Simulation summary

* tetragonal Mo2B(101) on top of orthorhombic YFeO3(001): r2SCAN+rVV10 shortest distance across the interface 1.99 Å, interfacial dipole shift 0.34 eV
* cubic PdCu3(111) on top of trigonal Ni2In3(10-10): r2SCAN+rVV10 interfacial work of separation 2.91 J/m2, shortest distance across the interface 2.41 Å, ΔΦ (PdCu3 relative to Ni2In3) 0.63 eV
* In0.375Al0.625As0.375P0.625/GaAs interface, pseudomorphic on AlAs(001): HSE06 with spin–orbit coupling ΔE_c (GaAs relative to In0.375Al0.625As0.375P0.625) -0.193 eV, ΔE_v (In0.375Al0.625As0.375P0.625 relative to GaAs) -0.590 eV, computed band gap of In0.375Al0.625As0.375P0.625 2.054 eV, computed band gap of GaAs 1.271 eV
* NbCr2/c-BN(110) interface: r2SCAN with HSE06 band edges (remark: this method failed its lab check) electron injection barrier 2.81 eV, hole injection barrier 2.97 eV